{"compound": "tetragonal MnFePd₃Ni₃", "space_group": "P4mm", "method": "DFT (LDA)", "remark": "doubtful: it includes the strain energy of another functional's geometry", "formation energy from the elements [eV per atom]": -0.01}
{"compound": "B2NP", "space_group": "R-3m", "method": "DFT (LDA)", "formation energy from the elements [eV per atom]": 0.76}
{"compound": "orthorhombic Sb₇GaP₄As₄", "space_group": "Pmm2", "method": "PET-OMAD-S (machine-learned potential)", "formation energy from the elements [eV per atom]": 0.04}
{"compound": "Sr2ZrHfO6", "space_group": "C2/m", "method": "DFT-PBE", "formation energy from the elements [eV per atom]": -3.31}
{"compound": "monoclinic Mn₂VCr₃O₈", "space_group": "C2/m", "method": "PBE+U", "formation energy from the elements [eV per atom]": -2.35}
{"compound": "KNiFeF6", "space_group": "C2/c", "method": "PBE+U", "formation energy from the elements [eV per atom]": -2.67}
{"compound": "cubic PdNiSi", "space_group": "F4̄3m", "method": "DFT-PBE", "formation energy from the elements [eV per atom]": -0.16}
{"compound": "rhombohedral GaAlNSb", "space_group": "R3m", "method": "PET-OMat-S (machine-learned potential)", "remark": "doubtful: it includes the strain energy of another functional's geometry", "formation energy from the elements [eV per atom]": -0.07}